CdZn4S5 (R3m, No. 160) was studied in DFT (PBEsol), where its average electron effective mass equals 0.16 m_0. In4Te2SeS (P3m1) was studied in r2SCAN+D3(BJ) (remark: doubtful: the gap is so narrow that the bands may be inverted), where its average electron effective mass equals 0.07 m_0. Within PBE+D3(BJ), Cd2I3Cl (R-3m) (-0.8% biaxial strain in the (0001) plane) is found to have an average electron effective mass of 0.44 m_0. polar orthorhombic zirconium dioxide (-0.8% [001] uniaxial strain) was studied in DFT (PBE) (remark: doubtful), where its average electron effective mass equals 2.16 m_0. Within r2SCAN+rVV10, ScInSi2O7 (C2, No. 5) is found to have an average electron effective mass of 0.53 m_0. Within DFT (PBEsol), Ba3Zr2O7 (I4/mmm, No. 139) (applied [110]–[001] shear of +4.5%) is found to have an average electron effective mass of 0.52 m_0. SrCaC2O6 (Pmc21, No. 26) (+1.5% biaxial strain parallel to (001)) was studied in DFT (r2SCAN), where its average electron effective mass equals 1.06 m_0. Cd3ZnSe4 (P21, No. 4) was studied in DFT (r2SCAN), where its average electron effective mass equals 0.10 m_0. Within DFT-LDA, hafnium germanate (P-4m2, No. 115) (external pressure of 16 GPa) is found to have an average electron effective mass of 0.26 m_0. Pb3ZrSn2O9 (Pmm2, No. 25) ((001)-plane biaxial strain: +1%, cell clamped out of plane) was studied in DFT (r2SCAN), where its average electron effective mass equals 0.39 m_0. MgTaNbO6 (P-421m, No. 113) was studied in LAK, where its average electron effective mass equals 2.04 m_0. Within DFT (PBEsol), 4H-silicon carbide (+1.6% [1-100] uniaxial strain) (remark: doubtful: the result may have an error that comes from the set-up or the analysis) is found to have an average electron effective mass of 0.34 m_0. In experiments on unstrained SiC (4H, P63mc), the electron mass is 0.36 m_e (conductivity). AgI (Fm-3m) was studied in DFT (PBEsol), where its average electron effective mass equals 0.26 m_0. In the lab, AgI (phase not stated) shows an electron mass of 0.53 m_e (weighted average over directions). Ag2In2GeS6 (Cc, No. 9) (applied [010]–[001] shear of +3.38%) was studied in DFT-LDA, where its average electron effective mass equals 0.16 m_0. BaCa2F6 (P-3m1, No. 164) was studied in DFT (PBEsol), where its average electron effective mass equals 0.52 m_0. Within DFT (r2SCAN), lithium thioindate (I-42d, No. 122) (keeping the LiInSe2 lattice) is found to have an average electron effective mass of 0.33 m_0.